* alpha-NbPd₃, Au_Pd (site 1 of 2), 1 in 27: PBEsol mean density of states in a window of roughly ±0.4 eV centred on EF 0.503 states/eV per atom
* SrWGaO₅ in C2/c, No. 15: HISS mean density of states in a window of roughly ±0.4 eV centred on EF 0.194 states/eV per atom